Calculated properties

| Compound | Symmetry | Method | Near-Fermi-level density of states (DOS, window half-width ≈ 0.4 eV) [states/eV per atom] | Γ-point frequency of the computational cell's topmost phonon branch [cm^-1] |
|---|---|---|---|---|
| SrMg2Cu2 | Fmmm | DFT-HSE06 | 0.439 | 247.7 |